AlMn2Nb [Fm-3m, no. 225], (110) facet, 4.2 Å thick film / PBE / density of states within about 0.2 eV of the Fermi energy 0.815 states/eV per atom / electron spin polarization in an energy window around EF -31.17 % / maximum local spin moment 2.179 μ_B
β-gallium(III) selenide, (010) facet, 11.7 Å thick film / PBE / ionization potential (IP) 5.28 eV
TiS (titanium monosulfide) [P-6m2, no. 187], (11-20) facet, 8.1 Å thick film / PBE (remark: doubtful: it includes the strain energy of another functional's geometry) / surface energy σ 1.70 J/m²
In2GaAl2PAs4 [Cm] / PBE / conduction-band effective mass 0.05 m0
Al2NiPt [I4/mmm, no. 139], (100) facet, 6.2 Å thick film / r²SCAN / density of states within about 0.2 eV of the Fermi energy 0.395 states/eV per atom
Ca3AsPO8 [R3m, no. 160] / revTPSS (remark: doubtful: it includes the strain energy of another functional's geometry) / alloy formation enthalpy from the R-3m parent compounds Ca3P2O8 and Ca3As2O8 11.23 meV per atom
HfGeSi2N4O2 [P1] / PBE (remark: doubtful: it includes the strain energy of another functional's geometry) / E_f -1.42 eV/atom
GaAlAg2Te4 [I-4, no. 82] / PBEsol / polycrystalline longitudinal sound velocity 3.582 km s⁻¹ / isotropic aggregate VS 1.766 km s⁻¹ / elastic-constant Debye temperature TD 190.2 K